DFT results

Q: What does r2SCAN give for a neutral Ga antisite on the Pt site in hexagonal ScPtGa (space group P-6m2, no. 187) (36 atoms per supercell)?
A: The mean outward relaxation of the nearest neighbours around the defect is -0.009 Å and the maximum host-atom displacement is 0.193 Å.

Task: estimate the r2SCAN result for a neutral As antisite on the Nb site (site 3 of 5) in triclinic TaNb5As2P4 (space group P1, no. 1) (48 atoms per supercell).
Answer: mean outward relaxation of the nearest neighbours around the defect 0.059 Å and maximum host-atom displacement 0.102 Å

Q: What does PBEsol give for a neutral Sn vacancy (site 1 of 3) in Sn3Ge5SeTe7 (space group P1) (32-atom cell)?
A: The mean outward relaxation of the nearest neighbours around the defect is -0.061 Å and the maximum host-atom displacement is 0.500 Å.

Task: estimate the r2SCAN result for a neutral Ga vacancy (site 3 of 3) in monoclinic ZrCu6Ga6 (space group C2/m, no. 12) (26 atoms per supercell) (remark: doubtful: the result may have an error that comes from the set-up or the analysis).
Answer: mean outward relaxation of the nearest neighbours around the defect -0.030 Å

Q: What does r2SCAN give for a neutral O vacancy in 2H-AgNiO2 (space group P63/mmc) (32-atom cell)?
A: The mean outward relaxation of the nearest neighbours around the defect is -0.069 Å.

Q: What does r2SCAN give for a neutral Ir vacancy (site 1 of 2) in tetragonal ZrTaIr6 (space group P4/mmm, no. 123) (32 atoms per supercell)?
A: The mean outward relaxation of the nearest neighbours around the defect is -0.018 Å and the maximum host-atom displacement is 0.081 Å.

Q: What does r2SCAN give for a neutral Zn vacancy (site 7 of 7) in Zn7Se5Te2 (space group R3m) (42-atom cell)?
A: The mean outward relaxation of the nearest neighbours around the defect is -0.052 Å and the maximum host-atom displacement is 0.149 Å.

Q: What does r2SCAN give for a neutral Sn antisite on the Nb site in hexagonal NbNiSn (space group P6_3/mmc, no. 194) (36 atoms per supercell)?
A: The mean outward relaxation of the nearest neighbours around the defect is 0.035 Å and the maximum host-atom displacement is 0.194 Å.

Q: What does r2SCAN give for a neutral Cu antisite on the Co site in monoclinic CoCuAl (space group P2_1/m, no. 11) (24 atoms per supercell)?
A: The mean outward relaxation of the nearest neighbours around the defect is 0.006 Å and the maximum host-atom displacement is 0.066 Å.

Task: estimate the r²SCAN+D3(BJ) result for a neutral S vacancy in monoclinic bismuth sulfobromide (space group P2_1/m, no. 11) (24 atoms per supercell).
Answer: mean outward relaxation of the nearest neighbours around the defect -0.185 Å and maximum host-atom displacement 0.341 Å

Task: estimate the r2SCAN result for a neutral Ge vacancy in monoclinic Mg2RhAl4Ge2 (space group C2/m, no. 12) (36 atoms per supercell).
Answer: mean outward relaxation of the nearest neighbours around the defect -0.075 Å and maximum host-atom displacement 0.211 Å

Task: estimate the r2SCAN result for a neutral Rh vacancy in tetragonal TiRhAl5 (space group P4/mmm, no. 123) (28 atoms per supercell).
Answer: mean outward relaxation of the nearest neighbours around the defect -0.070 Å and maximum host-atom displacement 0.071 Å